| crystal | symmetry | system | method | result |
|---|---|---|---|---|
| AlCu₂Pd | P4/mmm | - | SCAN+rVV10 | DOS near E_F (about ±0.2 eV) 0.395 states/eV per atom; ⟨v_F⟩ 6.752 10⁵ m/s |
| Cu₅W | Amm2 | under biaxial strain of -4.5% in the (100) plane | AM05 | DOS near E_F (about ±0.2 eV) 0.506 states/eV per atom |